Fe<sub>15</sub>Si [Pm-3m] / r²SCAN / magnetization M: 2.42 μB per atom